DFT results

AgAl5Se8 in F-43m, -3% biaxial strain in the (001) plane by PBE -> m_e* 0.14 m_0
Ca2ScNbO6 in P4/mmm by BLYP -> average volume per atom 14 Å³ per atom